We ran LDA on ZnHg4SSe4 (space group Imm2) and found that its volume is 26.3 A^3/atom.
We ran CHGNet 0.3.0+D3(BJ) (machine-learned potential) on orthorhombic ordered Cd₀.₅Mg₀.₅S (space group Pmn2₁) (under uniaxial strain of +2.4% in the [001] direction) and found that its volume is 23.7 A^3/atom.
We ran r2SCAN on rhombohedral AgYSeTe (space group R-3m) and found that its volume is 27.3 A^3/atom.
We ran HISS on monoclinic GaTlNa₂Se₆ (space group Cm) and found that its volume is 27.4 A^3/atom.